PBEsol gives NbRuNiAl [I-4m2] (at 8 GPa) a calculated band gap of 0.00 eV.
rev-vdW-DF2 gives Pd3Cu [Pm-3m] a calculated band gap of 0.00 eV.